Simulation summary

A (0001)-oriented surface of rhombohedral Mo11N16 (space group R-3m) (slab: large) was studied in learned potential, on a structure that it relaxed and DFT didn't, where its adsorption energy of F by a learned potential, on a structure that it relaxed and DFT didn't equals 1.13 eV.